Calculated properties

Crystal	Case	Functional	Remark	Initial Bader charge of the Si recoil atom [e]	Average net atomic charge (Bader) per Si atom bonded to it before the recoil is applied [e]
silicon (110) terminated by hydrogen on each top silicon atom, then given 9.6 more hydrogen atoms per nm²	recoil ejection of SiH3 from the surface, SiH3 recoiling as a unit along the outward normal, bound to the surface by 1 Si–Si bond, its Si initially 2.44 Å below the uppermost atom, 1.25 nm² supercell at 0 K	DFT (r2SCAN)	Bader's method divides the host's own bonds unreliably	1.88	1.24